DFT results

Within HSE06 ΔSCF, an O atom (bonded to 1 H at 1.01 Å and 2 Ge at 1.89 to 1.98 Å; bonded to the added H; 0.6 Å into the amorphous GeO2 from the interface) at interstitial H (charge +1; 1.0 Å into the amorphous GeO2 from the interface) in a stack of GeO2/Ge(001) stack (remark: atoms' shifts narrowly missed their lab check; one small model of the interface) is found to have a ΔBE (O 1s, same atom, with defect minus without) of 2.35 eV.
Within r2SCAN-D4/SMD//B3LYP-D4, the Si-C bond scission of Si(OH)3-CF3 by water in aqueous solution (cluster model of an as-made or plasma-exposed low-k film) (associative pathway in pure water, 3 extra explicit H2O) (remark: this method missed its lab check) is found to have a Gibbs energy of activation at 25 °C taken as the largest increase from the reactants or any preceding minimum of 88.8 kJ/mol and a log10 of the per-bond transition state theory rate in s⁻¹ at 25 °C in pure H2O of -2.8.
the gas-phase oxidative addition Rh(hfac)(CO)2 + Si2H6 → Rh(SiH3)2(hfac)(CO)2 (hfac: hexafluoroacetylacetonate) was studied in transition-state theory with Eckart tunneling on r2SCAN-D4//ωB97X-D3(BJ) (remark: the same calculation in ωB97M-V missed its lab check on rates; may be far slower at low pressure), where its log10 k at 100 °C (high-pressure limit, k in cm³ molecule⁻¹ s⁻¹) equals -23.9, its log10 k at 200 °C (high-pressure limit, k in cm³ molecule⁻¹ s⁻¹) equals -22.0, its log10 k at 300 °C (high-pressure limit, k in cm³ molecule⁻¹ s⁻¹) equals -20.7 and its log10 k at 400 °C (high-pressure limit, k in cm³ molecule⁻¹ s⁻¹) equals -19.8.
Within rev-vdW-DF2 with HSE06 band edges, an Ar interstitial in trigonal lithium niobate (μ_i = μ_i(pure element) for every species) (remark: a lower state may be missing; the guest may have taken a host atom's site; not checked against measurements) is found to have a formation energy with the Fermi level at midgap of 4.38 eV and a thermodynamically stable charge state at E_F = E_VBM + E_g/2 of 0.00 e.
non-polar orthorhombic (Pbcn) Hf0.5Zr0.5O2 with Sc on 3.12% of the cation sites and F on 1.56% of the anion sites (stress-free, one quasi-random Zr16Hf15ScO63F cell) was studied in r2SCAN+rVV10 (remark: not checked against measurements), where its energy relative to the polar orthorhombic Pca2_1 phase equals 92.3 meV per formula unit.
Al on C's site next to Be on C's site in C in Fd-3m (charge 0, spin 1/2, about Cs symmetry, nucleus: C with 4 C at 1.50 to 1.55 Å, 1.5 Å from the atom with the most spin) was studied in HSE06, where its isotropic ¹³C hyperfine coupling constant equals -13.2 MHz, its dipolar part of the ¹³C hyperfine interaction, (A∥ − A_iso)/2 equals 1.43 MHz, its N↑ − N↓ in the atom's Voronoi cell equals 0.001 electrons, its PAW-sphere s spin population of the atom equals -0.002 electrons and its p-orbital spin population in the atom's PAW sphere equals -0.003 electrons.
A pair made of a substitutional Si impurity at the In site and a substitutional Be impurity at the In site in cubic indium phosphide in F-43m (charge 0, Cs symmetry, local vibrational mode: the 11th highest of 12 found about its light atoms, in a phonon gap) was studied in r²SCAN (remark: its lab check passed, but had no case like this; further local modes may be missing; the cell may be too small), where its ν_harm equals 206 1/cm and its ω_harm (defect ²⁸Si → ³⁰Si) equals 204 1/cm.
Within RPBE on rescaled rev-vdW-DF2 geometries, Pd_Ta in TaSi2(10-12) (Si-terminated, site depth 1.2 Å) (remark: the same calculation in rev-vdW-DF2 missed its lab check on pure metals) is found to have an E_f(Pd_Ta) with respect to solid Pd and Ta of 0.46 eV and an E_seg (vs. equivalent site 4.2 Å deep, negative when this site is preferred) of -1.35 eV.
Within r2SCAN+rVV10, Si on the Hf sublattice paired with a missing O atom at the 180° ferroelectric domain wall on (100) in polar orthorhombic (Pca2₁) Hf0.5Zr0.5O2 (tetragonal pattern switched across the wall, aligned polar layers, cations layer-ordered with planes alternating along c, charge state 0, defect positions (0, 0, 0) and (0.25, -0.25, 0.25) relative to the non-polar parent cell, O site of coordination 3, one defect per 51 Å² of wall, oxygen moving across the cation plane as the wall steps) (remark: not checked against measurements) is found to have an energy barrier for moving the defect-free domain wall over the same wall area of 0.112 eV.
Within r2SCAN+rVV10, the etch step Cl2(g) → Cl (on a further Br) + Cl (on a further Ge), with the surface's Ge-Br parted, which frees BrCl (the first reaction of Cl2 near the Ge-Ge back bond of (*Ge)3GeBr) on mono-Br-terminated Ge(111), one Br per top-layer Ge (1.25 nm² slab cell) (remark: this method missed its lab check on barriers; another bond may react more easily) is found to have a forward activation barrier starting from the adsorbed reactant of 2.20 eV, an E_TS relative to the separated reactants of 2.02 eV, a barrier height for the reverse reaction of 2.52 eV and an overall energy barrier (largest energy rise from any state to any later state) of 2.20 eV.
a ferroelectric o-phase (Pca21) ZrO2 (111) layer between two grounded Ru (0001) contacts (6 cation planes thick, hcp Ru strained to fit the film, abrupt single-domain model, polarization counted from cubic fluorite, with 1/2 O added and 1/2 H added for each outermost cation at its top interface, at the bottom electrode) was studied in LDA on r2SCAN+rVV10 geometries (remark: the same calculation in r2SCAN+rVV10 missed its lab check; includes any change in the interface's bonding), where its electron barrier change ΔΦ_n upon polarization switching (away from the electrode minus toward it) equals -0.18 eV.
Within r2SCAN+rVV10, non-polar orthorhombic (Pbcn) HfO2 with S on 3.12% of the anion sites (stress-free, Hf32O62S2 cell) (remark: not checked against measurements) is found to have an energy relative to the polar orthorhombic Pca2_1 phase of 31.6 meV per formula unit.